Computed values

Crystal  Space group  Functional  Curie-Weiss temperature θCW [K]
LaGdS₃  Pnma  DFT-r2SCAN  -6.3